Computed values

r2SCAN molecular dynamics gives the recoil ejection of MoF from the surface of monolayer MoS2 with F substituting for S at 8.6 per nm² (kick along the outward normal to the group MoF as a whole with ligands that it shared with its neighbours, which has 3 Mo-S, 2 Mo-F and 2 F-Mo bonds to the surface and whose Mo lies 1.90 Å below the highest atom, 1.40 nm² cell at 0 K, one trajectory after a recoil of 10.65 eV, the departing fragment being the kicked atoms with any ligands that hung on them, less any that have broken away) a height gained by the departing fragment at t = 14.28 fs of 0.57 angstrom, a height gained by the departing fragment at t = 31.21 fs of 1.08 angstrom, a height gained by the departing fragment at t = 50.66 fs of 1.58 angstrom, a height gained by the departing fragment at t = 69.76 fs of 2.05 angstrom, a height gained by the departing fragment at t = 89.37 fs of 2.52 angstrom and a height gained by the departing fragment at t = 112.15 fs of 3.00 angstrom.

r2SCAN molecular dynamics gives the recoil ejection of HfF from the surface of reconstructed bare m-HfO2 (001), with O swapped for 2 F at 2.8 nm⁻² (kick along the outward normal to the group HfF as a whole with ligands that it shared with its neighbours, which has 4 Hf-O, 1 Hf-F and 1 F-Hf bonds to the surface and whose Hf lies 1.21 Å below the highest atom, 1.06 nm² cell at 0 K, one trajectory after a recoil of 21.16 eV, the departing fragment being the kicked atoms with any ligands that hung on them, less any that have broken away) a height gained by the departing fragment at t = 13.07 fs of 0.58 angstrom, a height gained by the departing fragment at t = 23.72 fs of 1.02 angstrom, a height gained by the departing fragment at t = 37.65 fs of 1.55 angstrom, a height gained by the departing fragment at t = 52.64 fs of 2.05 angstrom, a height gained by the departing fragment at t = 69.54 fs of 2.54 angstrom and a height gained by the departing fragment at t = 90.71 fs of 3.04 angstrom.